According to r2SCAN meta-GGA, a neutral missing N atom (next to 3 Nb and 3 Zr) in hexagonal HfZrNbN$_{3}$ in P-6m2 (supercell of 48 atoms) has a mean outward shift of the defect site's first shell of neighbours of 0.013 Å and a largest shift of a host atom of 0.057 Å.
At the DFT (PBEsol) level, monoclinic ScAg$_{8}$Zn$_{2}$ in C2/m shows a bulk modulus of 113 GPa.
At the SOGGA11 level, Se-site P (site 1 of 2) in tetragonal Y$_{4}$AsSe$_{3}$ in I4/mmm (1 of 12 replaced) shows a density of states within about 0.4 eV of the Fermi level of 0.398 states/eV per atom.
At the r2SCAN meta-GGA level, monoclinic PtAu$_{3}$ in C2/m shows a density of states within about 0.4 eV of the Fermi level of 0.273 states/eV per atom.
At the PET-OMat-S (machine-learned potential) level, Ti-site vanadium in tetragonal ZrTiCu in P4/nmm (1 of 8 replaced) shows a substitution energy of 0.50 eV.
According to PET-OMAD-S+D3(BJ) (machine-learned potential), Ag2SnS2Te in Cmc21 has a volume of 25.3 Å³/atom.
At the HISS level, a (010)-oriented surface of monoclinic La$_{8}$AgCu$_{2}$ in C2/m (thickness t = 7.7 Å) shows a density of states within about 0.2 eV of the Fermi level of 0.994 states/eV per atom.
According to r2SCAN+D3(BJ)-ATM, S-site As in tetragonal Rb$_{2}$TaSCl$_{5}$ in I4mm (1 of 4 replaced) has a substitution energy of 3.42 eV.
According to HISS+SOC, a (110)-oriented surface of cubic IrPtSi in F-43m (thickness t = 8.0 Å) has a work function of 5.20 eV.
According to DFT-LDA, tetragonal Ba$_{2}$CuO$_{2}$IBr in I4mm has a volume of 21.9 Å³/atom.
According to HSE06 hybrid DFT, a (110)-oriented surface of cubic IrRhAl$_{2}$ in Fm-3m (thickness t = 10.5 Å) has a calculated band gap of 0.00 eV.
At the HISS level, a (11-20)-oriented surface of trigonal SrPtTeO$_{6}$ in P312 (thickness t = 7.9 Å) shows an electron affinity of 4.63 eV.
At the vdW-DF-cx level, rhombohedral LuBiO$_{2}$ in R-3m (remark: without LO-TO splitting) shows a top optical phonon of 555 cm-1.
At the HISS level, monoclinic NiRhCo$_{8}$Pt in Cm (remark: doubtful: it includes the strain energy of another functional's geometry) shows an energy of mixing from Rh2Co8Pt and Ni2Co8Pt in the C2/m structure of 1.029 meV/atom.
According to r2SCAN meta-GGA, rhombohedral ordered Ta$_{0.25}$Nb$_{1.75}$O$_{3}$ in R3 has a hole mass (harmonic mean over directions) of 1.124 m_e and an energy of mixing from Nb2O3 and Ta2O3 in the R-3 structure of -21.89 meV/atom.
At the optB88-vdW level, tetragonal CaLaYAg in P4mm (remark: doubtful: it includes the strain energy of another functional's geometry) shows an energy of formation of -0.16 eV/atom.
At the HSE06 hybrid DFT level, Na substituting for Ni in L10 NiPt in P4/mmm (1 in 16) (remark: doubtful: the run may have ended in a false, metastable or unconverged electronic or spin state) shows a density of states within about 0.4 eV of the Fermi level of 0.326 states/eV per atom, a spin polarisation near the Fermi level of -33.77 %, a net spin moment of the cell of 22.83 μB and a largest spin moment on one atom of 1.337 μB.
At the optB88-vdW level, the (010) surface of In2GaP2Sb in Cm (4.2 Å film) shows an electron affinity of 3.80 eV.
According to optB88-vdW, Hf2Se3Te in C2/m has a density of states within about 0.4 eV of the Fermi level of 0.149 states/eV per atom.
According to r2SCAN meta-GGA, a (010)-oriented surface of orthorhombic MnCo$_{3}$Ga$_{2}$ in Cmmm (thickness t = 17.8 Å) has a calculated band gap of 0.00 eV.
According to PET-OMat-S+D3(BJ) (machine-learned potential), a neutral missing Cd atom (site 5 of 7) in rhombohedral Cd$_{7}$Se$_{6}$Te in R3m (42-atom supercell, referenced to the pure elements) has a defect formation energy of 3.03 eV.
At the r2SCAN meta-GGA level, the (110) surface of BeGeN2 in I-42d (8.9 Å film) shows an ionization energy of 6.17 eV.
At the r2SCAN meta-GGA level, a (110)-oriented surface of tetragonal Ba$_{3}$Mg$_{2}$ in P4/mmm (thickness t = 12.1 Å) shows a mean distance to the nearest neighbour of 3.693 Å, a distance between the film's outermost nuclei of 9.498 Å and a shortest distance between two atoms of 3.570 Å.
According to AM05, a neutral H interstitial in BeCdHgTe3 in Cm (36-atom cell) has a calculated widest gap near the Fermi level of 0.566 eV and a calculated gap between filled and empty levels of 0.000 eV.